* Au4AgPtPd2 (P4/mmm, tetragonal): r2SCAN Vzz(Ag) 0.57 ×10²¹ V/m², (Vxx − Vyy)/Vzz at the Ag site 0.00
* ZrHfSbAs (P63mc, hexagonal): r2SCAN Vzz(Hf) -6.41 ×10²¹ V/m², (Vxx − Vyy)/Vzz at the Hf site 0.00, unsigned quadrupole coupling constant (QCC) of Hf 522 MHz, highest pure quadrupole resonance frequency of hafnium 112 MHz, Vzz(Zr) -2.24 ×10²¹ V/m², (Vxx − Vyy)/Vzz at the Zr site 0.00
* ZrMgAc2O6 (P21/c, monoclinic): r2SCAN Vzz(Zr) -1.38 ×10²¹ V/m², (Vxx − Vyy)/Vzz at the Zr site 0.89, unsigned quadrupole coupling constant (QCC) of Zr 5.89 MHz, highest pure quadrupole resonance frequency of zirconium 1.58 MHz
* Zn4RuNb (F-43m, cubic): r2SCAN Vzz(Nb) 0.00 ×10²¹ V/m², Vzz(Ru) 0.00 ×10²¹ V/m², Vzz(Zn) -0.47 ×10²¹ V/m², (Vxx − Vyy)/Vzz at the Zn site 0.00, unsigned quadrupole coupling constant (QCC) of Zn 1.39 MHz, highest pure quadrupole resonance frequency of zinc 0.418 MHz